## ZrNb$_{3}$C$_{4}$ (space group Pmmm)
DFT-PBEsol results
remark: without LO-TO splitting
top zone-centre optical mode: 654 cm-1